crystal; symmetry; measured; theory; enthalpy of formation [eV/atom]
LiMnPO₄ (lithium manganese phosphate); Cmcm, No. 63; -; r2SCAN meta-GGA; -2.42
HfNb₂C₃; Immm, No. 71; -; r2SCAN meta-GGA; -0.80
BaLa₂O₄; P2₁/m, No. 11; -; r2SCAN meta-GGA; -3.33
Li₂MgZnP₂; I4̄2d, No. 122; -; r2SCAN meta-GGA; -0.76
AgAlHfSe4; P4122; -; HSE06 hybrid DFT; -1.02
In₁₆SnSe₇S₁₆; Cmm2, No. 35; -; HSEsol; -0.59
TiWO4; P21/c; -; HSEsol; -2.60
Y₄BiSe₄; I4/m, No. 87; -; r2SCAN meta-GGA; -1.87
Cd₂SnSiAs₄; I4̄, No. 82; -; r2SCANh; -0.21
Ca7Zn16GeSb16; Cm; -; HSE06 hybrid DFT; -0.48
NaBiS₂ (sodium bismuth sulfide); I4₁/amd, No. 141; -; r2SCAN+rVV10; -0.88
FeB (iron monoboride); R3̄m, No. 166; FeB (orthorhombic, Pnma): formation enthalpy -71.2 kJ/mol; r2SCAN meta-GGA; -0.06
Mg₃V₂O₈ (magnesium orthovanadate); R3̄m, No. 166; -; HSE06 hybrid DFT; -2.66
Ta₃Co₂OsN; Fd3̄m, No. 227; -; r2SCAN meta-GGA; -0.55
Rh₂ZnGa; Fm3̄m, No. 225; -; r2SCAN meta-GGA; -0.68
Al9O12(AsO4); P21; -; r2SCAN meta-GGA; -3.02